Calculated properties

cubic Zn2CuRh (space group Fm-3m, #225)
functional: r2SCAN meta-GGA
remark: elastically unstable
density ρ: 9.56 g/cm3

tetragonal Au3PdSr2Ge4 (space group P-4m2, #115)
functional: r2SCAN meta-GGA
density ρ: 9.15 g/cm3
B: 82.0 GPa